We ran r2SCAN on CaCoAgGe2 [F222] and found that its net magnetization is 0.35 μB per atom. We ran rVV10 on 3R-NbS2 (+1% (0001) biaxial strain) and found that its V/N is 20.3 A^3/atom.